One impact of a neutral 25 eV Br atom on rearranged form of bare β-Si3N4(0001) (incident along the normal, aimed at a point 0.1 Å from the highest Si atom, on a line that passes 0.10 Å from Si 0.6 Å below the top and 1.66 Å from N at the top, slab at 0 K, depths below the host's highest atom, negative above it) was studied in r2SCAN molecular dynamics (remark: one trajectory, not a mean), where its distance from the projectile to its nearest atom (at 68.2 fs) equals 2.49 Å, its distance from the projectile to its nearest atom (at 106.8 fs) equals 1.98 Å, its distance from the projectile to its nearest atom (at 136.5 fs) equals 2.37 Å, its distance from the projectile to its nearest atom (at 164.2 fs) equals 2.21 Å, its distance from the projectile to its nearest atom (at 228.3 fs) equals 2.50 Å and its distance from the projectile to its nearest atom (at 269.9 fs) equals 2.41 Å.